| compound | symmetry | functional | result |
|---|---|---|---|
| C14H12ClN3OS | P-1, triclinic | r2SCAN+rVV10 | electron mass (at 5° from [110]) 1.7 m_e; electron mass (at 5° from the normal to the ab plane) 3.0 m_e; electron mass (at 7° from [1−10]) 19 m_e |
| LiNiPt2O6 | C2/m | r2SCAN+U | electron mass (along b) 1.9 m_e; electron mass (along a) 2.1 m_e |
| Br6CrNa2Tl | R3, rhombohedral | r2SCAN+U+rVV10 | electron mass (in the ab plane) 1.6 m_e; electron mass (along c) 2.0 m_e |
| F2OTe | P21, monoclinic | r2SCAN+rVV10 | electron mass (at 15° from [10−1]) 0.89 m_e; electron mass (at 18° from [101]) 3.0 m_e; electron mass (along b) 3.6 m_e |
| Au2CuKS2 | C2/m, monoclinic | r2SCAN+rVV10 | electron mass (along b) 0.26 m_e; electron mass (at 17° from a) 0.40 m_e; electron mass (at 17° from the normal to the ab plane) 1.1 m_e |
| Bi2ErK3Te6 | C2/m, monoclinic | r2SCAN+rVV10 | electron mass (along b) 0.29 m_e; electron mass (along a) 0.30 m_e; electron mass (normal to the ab plane) 9.8 m_e |
| Li3Cr3SiO8 | R-3m | r2SCAN+U | electron mass (in the ab plane) 1.7 m_e |
| SrCa4(PO4)3F | P63 | DFT-r2SCAN | electron mass (in the ab plane) 0.53 m_e; electron mass (along c) 0.52 m_e |
| AgCl3Pb | Cm, monoclinic | r2SCAN+rVV10 | electron mass (along b) 0.39 m_e; electron mass (at 4° from c) 1.6 m_e; electron mass (at 4° from the normal to the bc plane) 3.6 m_e |
| BiLaNa2O4 | P2/m, monoclinic | DFT-r2SCAN | electron mass (along b) 0.28 m_e; electron mass (at 3° from the normal to the bc plane) 0.71 m_e; electron mass (at 3° from c) 0.96 m_e |
| C6H12N10O3 | P-1, triclinic | r2SCAN+rVV10 | electron mass (along a) 3.8 m_e |
| Al14Ca11O32 | C2, monoclinic | DFT-r2SCAN | electron mass (at 17° from c) 0.54 m_e; electron mass (along b) 0.56 m_e; electron mass (at 17° from the normal to the bc plane) 0.57 m_e |
| Tl3La2NdSe6 | C2/m | r2SCAN+rVV10 | electron mass (along a) 0.74 m_e; electron mass (along b) 0.82 m_e; electron mass (normal to the ab plane) 2.6 m_e |
| Rb2TiI4Cl2 | C2/m | r2SCAN+rVV10 | electron mass (along b) 0.95 m_e; electron mass (at 12° from [10−1]) 22 m_e |
| NiP2O6 | C2/c | r2SCAN+U | electron mass (at 17° from the normal to the bc plane) 34 m_e |
| Fe6O5F7 | P1 | r2SCAN+U | electron mass (at 3° from [01−1]) 26 m_e |
| Cl7RbTi2 | P21/m, monoclinic | r2SCAN+U+rVV10 | electron mass (along c) 5.4 m_e |
| AuBiCl6Na2 | P1, triclinic | r2SCAN+rVV10 | electron mass (at 6° from [1−10]) 0.71 m_e; electron mass (at 3° from [110]) 1.4 m_e; electron mass (at 6° from the normal to the ab plane) 5.6 m_e |
| alpha-magnesium chloride | R-3m, rhombohedral | r2SCAN+rVV10 | electron mass (in the ab plane) 0.36 m_e; electron mass (along c) 0.45 m_e |
| alpha-chromium(III) phosphate | - | r2SCAN+U | electron mass (along c) 2.5 m_e; electron mass (along a) 4.1 m_e |
| Ac2GeF8 | C2 | DFT-r2SCAN | electron mass (at 22° from the normal to the ab plane) 2.0 m_e; electron mass (along b) 2.3 m_e; electron mass (at 5° from [10−1]) 3.0 m_e |
| B4BaMo3O12 | C2, monoclinic | r2SCAN+U | electron mass (along a) 2.5 m_e; electron mass (along b) 3.8 m_e |
| BaNa2OTe | P4/mmm, tetragonal | r2SCAN+rVV10 | electron mass (in the ab plane) 0.28 m_e; electron mass (along c) 2.6 m_e |
| CaCl6GeK2 | R3, rhombohedral | r2SCAN+rVV10 | electron mass (in the ab plane) 1.3 m_e; electron mass (along c) 1.1 m_e |
| KErP4O12 | P21 | DFT-r2SCAN | electron mass (at 9° from the normal to the bc plane) 0.51 m_e; electron mass (along b) 0.54 m_e; electron mass (at 9° from c) 0.56 m_e |
| Br6CrMnTl2 | I4/m, tetragonal | r2SCAN+U+rVV10 | electron mass (in the ab plane) 2.1 m_e; electron mass (along c) 9.5 m_e |
| TiICl2 | P-1 | r2SCAN+U+rVV10 | electron mass (at 11° from b) 3.6 m_e; electron mass (at 14° from the normal to the bc plane) 5.1 m_e; electron mass (at 6° from the normal to the ab plane) 25 m_e |
| F5NaRbY | C2/c, monoclinic | DFT-r2SCAN | electron mass (at 7° from [10−1]) 0.58 m_e; electron mass (along b) 0.62 m_e; electron mass (at 14° from [101]) 0.63 m_e |
| BMgO4Ti | Pmc21, orthorhombic | r2SCAN+U | electron mass (along b) 7.0 m_e; electron mass (along a) 28 m_e |
| Cl8Co2RbRh | R-3, rhombohedral | r2SCAN+U+rVV10 | electron mass (in the ab plane) 13 m_e; electron mass (along c) 38 m_e |
| C2H3N3OS | P-1, triclinic | r2SCAN+rVV10 | electron mass (at 4° from the normal to the ab plane) 2.6 m_e; electron mass (at 4° from b) 5.9 m_e; electron mass (at 9° from a) 14 m_e |
| FeGaH6Na | P312, trigonal | DFT-r2SCAN | electron mass (in the ab plane) 0.99 m_e; electron mass (along c) 1.2 m_e |